Crystal, Method, Remark, Volumetric mass density of the gate dielectric [g/cc], ε_∞ of the gate dielectric
NbN₀.₆₅O₁.₅₂ on a 4H-SiC substrate, r²SCAN, a learned potential made the glass, 4.02, 5.09
LaTaO₄ on a 4H-SiC substrate, r²SCAN, a learned potential made the glass, 6.99, 4.05
Hf₀.₉Be₀.₁O₁.₉ on a GaN substrate, r²SCAN, a learned potential made the glass, 8.68, 4.07
Ca₂Sc₂O₅ on a 4H-SiC substrate, r²SCAN, a learned potential made the glass, 3.12, 3.50